compound, symmetry, system, functional, result
CaBPO5, P3121, electrons, r2SCAN + SOC, Seebeck coefficient at 300 K and a carrier concentration of 1e+18 cm⁻³ -411 μV K⁻¹; Seebeck coefficient at 300 K and a carrier concentration of 1e+19 cm⁻³ -220 μV K⁻¹; Seebeck coefficient at 300 K and a carrier concentration of 1e+20 cm⁻³ -72 μV K⁻¹
SiO2, Fd-3m, holes, r2SCAN + SOC, Seebeck coefficient at 300 K and a carrier concentration of 1e+18 cm⁻³ 761 μV K⁻¹; Seebeck coefficient at 300 K and a carrier concentration of 1e+19 cm⁻³ 562 μV K⁻¹; Seebeck coefficient at 300 K and a carrier concentration of 1e+20 cm⁻³ 364 μV K⁻¹; Seebeck coefficient at 300 K and a carrier concentration of 1e+21 cm⁻³ 166 μV K⁻¹